DFT results

Formula	Space group	Case	Method	Remark	Result
Y$_{2}$La$_{4}$O$_{9}$	No. 8	neutral lanthanum vacancy (site 1 of 4), periodic cell with 30 atoms	SCAN+rVV10	-	total magnetic moment per cell 3 Bohr magnetons; largest single-site spin moment (m$_{max}$) 0.611 Bohr magnetons
MgZn5O6	P2	Cu substituting for Zn (site 1 of 3), 1 in 10	DFT (PBEsol)	-	total magnetic moment per cell 0.999 Bohr magnetons; largest single-site spin moment (m$_{max}$) 0.552 Bohr magnetons
Al2Ge2O7	P21/m	neutral Ge vacancy (site 1 of 2), 44-atom cell	r2SCAN meta-GGA	doubtful	total magnetic moment per cell 0.000 Bohr magnetons
LiC$_{2}$O$_{2}$	No. 12	carbon-site phosphorus (site 2 of 2), site fraction 1/20	r2SCAN+D4	-	total magnetic moment per cell 1 Bohr magnetons; largest single-site spin moment (m$_{max}$) 0.138 Bohr magnetons
WBa$_{2}$O$_{5}$	No. 62	tungsten-site cobalt, site fraction 1/4	PBEsol+U	-	total magnetic moment per cell 3 Bohr magnetons; largest single-site spin moment (m$_{max}$) 1.720 Bohr magnetons
SiSSe	C2/m	As substituting for S, 10% As	TASK	-	total magnetic moment per cell 0.998 Bohr magnetons; largest single-site spin moment (m$_{max}$) 0.412 Bohr magnetons
beta′-MoO$_{3}$	No. 14	molybdenum-site iridium (site 1 of 2), site fraction 1/8	DFT-LDA	doubtful: the moment doesn't fit the electron count, so bands are partly filled on this k-mesh	total magnetic moment per cell 2.555 Bohr magnetons; largest single-site spin moment (m$_{max}$) 0.981 Bohr magnetons
Ga$_{4}$CaO$_{7}$	No. 15	gallium-site titanium (site 2 of 2), site fraction 1/8	DFT (PBEsol)	doubtful	total magnetic moment per cell 0.169 Bohr magnetons; largest single-site spin moment (m$_{max}$) 0.118 Bohr magnetons
GaBAs$_{2}$	No. 156	neutral arsenic vacancy (next to 1 B and 3 Ga), periodic cell with 36 atoms	HISS	doubtful	total magnetic moment per cell 1 Bohr magnetons
GaMg$_{2}$SbN$_{4}$	No. 31	gallium-site mercury, site fraction 1/4	DFT (PBEsol)	-	total magnetic moment per cell 0.999 Bohr magnetons; largest single-site spin moment (m$_{max}$) 0.243 Bohr magnetons
SrNi2ZnF8	Cmmm	H substituting for F (next to 2 Ni and 1 Zn), 1 in 32	DFT (PBEsol)	-	total magnetic moment per cell 16 Bohr magnetons; largest single-site spin moment (m$_{max}$) 1.677 Bohr magnetons
Ni$_{11}$HfP	No. 12	neutral nickel vacancy (next to 10 Ni), periodic cell with 26 atoms	DFT (PBEsol)	doubtful: two programs disagree under PBEsol	total magnetic moment per cell 0.498 Bohr magnetons
BaTa2As2O11	R-3m	Ge substituting for As, 12.5% Ge	r2SCAN+D3(BJ)	-	total magnetic moment per cell 1 Bohr magnetons
HgCd$_{7}$Se$_{7}$Te	No. 156	cadmium-site gold (site 1 of 7), site fraction 1/21	HISS	doubtful	total magnetic moment per cell 0.000 Bohr magnetons; largest single-site spin moment (m$_{max}$) 0.054 Bohr magnetons
CdKCO$_{3}$F	No. 188	neutral cadmium vacancy, periodic cell with 42 atoms	HSE06 hybrid DFT	doubtful	total magnetic moment per cell 2 Bohr magnetons
alpha-Co	No. 194	substitutional arsenic dopant, site fraction 1/36	SOGGA	doubtful	total magnetic moment per cell 54.9 Bohr magnetons